{"formula": "HfZr5NbN7", "sg": "R3m, #160", "case": "neutral zirconium vacancy (V_Zr) (site 2 of 5), 42-atom cell, from the pure elements", "xc": "r2SCAN+SOC", "remark": "doubtful: it includes the strain energy of another functional's geometry", "E_form [eV]": 2.42}
{"formula": "NbAuAl", "sg": "P-6m2, #187", "case": "neutral gold-on-niobium antisite (Au_Nb), 36-atom cell, from the pure elements", "xc": "HSE06", "remark": "doubtful: it includes the strain energy of another functional's geometry", "E_form [eV]": 0.05}
{"formula": "Zr10Si7", "sg": "P-31m, #162", "case": "neutral zirconium vacancy (V_Zr) (site 1 of 3), 34-atom cell, Si-rich", "xc": "PBEsol", "E_form [eV]": 1.96}
{"formula": "VRuCoNi", "sg": "Pmmm, #47", "case": "neutral nickel vacancy (Vac_Ni), 32-atom cell, from the pure elements", "xc": "r²SCAN", "remark": "doubtful", "E_form [eV]": 2.26}
{"formula": "Sc4BiSe3", "sg": "Pmmm", "case": "neutral H interstitial, 32-atom cell, from the pure elements", "xc": "HSE06", "remark": "doubtful: it includes the strain energy of another functional's geometry", "E_form [eV]": 0.07}
{"formula": "Ru2Ni3CuAl6", "sg": "P4mm, #99", "case": "neutral ruthenium vacancy (V_Ru) (site 2 of 2), 48-atom cell, from the pure elements", "xc": "PBEsol", "E_form [eV]": 1.41}
{"formula": "BaCuAs", "sg": "P63/mmc", "case": "neutral Cu vacancy, 24-atom cell, from the pure elements", "xc": "PET-MAD-S 1.6 (machine-learned potential)", "E_form [eV]": 0.31}
{"formula": "Sc3RuPt2", "sg": "P4/mmm, #123", "case": "neutral ruthenium-on-platinum antisite (Ru_Pt), 24-atom cell, from the pure elements", "xc": "HSE06", "remark": "doubtful: it includes the strain energy of another functional's geometry", "E_form [eV]": 1.08}
{"formula": "RhPd2In4", "sg": "I4/mmm, #139", "case": "neutral interstitial carbon (C_i), 28-atom cell, from the pure elements", "xc": "r2SCAN+SOC", "E_form [eV]": 4.06}
{"formula": "ScIn", "sg": "P4/mmm, #123", "case": "neutral indium vacancy (V_In), 32-atom cell, Sc-rich", "xc": "r²SCAN", "E_form [eV]": 1.12}
{"formula": "TlGe3SbTe5", "sg": "Cm, #8", "case": "neutral interstitial thallium (Tl_i), 30-atom cell, from the pure elements", "xc": "HSE06", "remark": "doubtful: it includes the strain energy of another functional's geometry", "E_form [eV]": 1.08}
{"formula": "AuAsTe", "sg": "Pnma, #62", "case": "neutral tellurium vacancy (V_Te), 24-atom cell, from the pure elements", "xc": "AM05", "remark": "doubtful: it includes the strain energy of another functional's geometry", "E_form [eV]": 1.37}
{"formula": "In4SnO8", "sg": "C2/m, #12", "case": "neutral indium vacancy (V_In) (4-fold site), 26-atom cell, from the pure elements", "xc": "SCAN+rVV10", "remark": "doubtful: it includes the strain energy of another functional's geometry", "E_form [eV]": 8.86}
{"formula": "AgC4NH3I", "sg": "P-1, #2", "case": "neutral iodine vacancy (V_I), 60-atom cell, from the pure elements", "xc": "MACE-MPA-0+D3(BJ) (machine-learned potential)", "E_form [eV]": 1.87}
{"formula": "Ba2MgAg3Sn4", "sg": "P-4m2", "case": "neutral Mg-on-Ag antisite (5-fold site), 30-atom cell, from the pure elements", "xc": "PBEsol", "E_form [eV]": 0.01}
{"formula": "GaAlBP3", "sg": "Cm, #8", "case": "neutral gallium vacancy (V_Ga) (site 2 of 2), 36-atom cell, from the pure elements", "xc": "HSE06", "remark": "doubtful: it includes the strain energy of another functional's geometry", "E_form [eV]": 4.87}
{"formula": "Fe2CoSnN", "sg": "P4/mmm, #123", "case": "neutral cobalt-on-tin antisite (Co_Sn), 30-atom cell, from the pure elements", "xc": "LDA", "remark": "doubtful: it includes the strain energy of another functional's geometry", "E_form [eV]": 0.35}
{"formula": "InSb2Se3", "sg": "P-3m1, #164", "case": "neutral antimony vacancy (V_Sb) (3-fold site), 48-atom cell, from the pure elements", "xc": "rVV10", "E_form [eV]": 1.57}
{"formula": "ordered Mg0.2Cd0.8S0.4Se0.6", "sg": "Cm, #8", "case": "neutral sulfur vacancy (V_S) (next to 4 Cd), 30-atom cell, from the pure elements", "xc": "PBEsol", "remark": "doubtful: it relaxed to a cell whose proportions differ from the given one's by over 8%", "E_form [eV]": 2.74}
{"formula": "Pt2CuZn", "sg": "I4/mmm, #139", "case": "neutral platinum-on-copper antisite (Pt_Cu), 32-atom cell, from the pure elements", "xc": "PBEsol", "E_form [eV]": 0.58}
{"formula": "Pt2Ni2Cu2Al9", "sg": "P-3m1, #164", "case": "neutral nickel vacancy (V_Ni), 45-atom cell, from the pure elements", "xc": "r2SCAN+rVV10", "E_form [eV]": 2.35}
{"formula": "La5SnGe2", "sg": "Fmmm, #69", "case": "neutral tin vacancy (V_Sn), 32-atom cell, from the pure elements", "xc": "r²SCAN", "E_form [eV]": 3.52}
{"formula": "Ag12InSn3", "sg": "P4/mmm, #123", "case": "neutral silver vacancy (V_Ag) (site 2 of 5), 32-atom cell, from the pure elements", "xc": "r²SCAN", "remark": "doubtful", "E_form [eV]": 0.55}
{"formula": "IrPdNi2Si2", "sg": "P4mm, #99", "case": "neutral nickel vacancy (V_Ni), 24-atom cell, from the pure elements", "xc": "r²SCAN", "E_form [eV]": 1.28}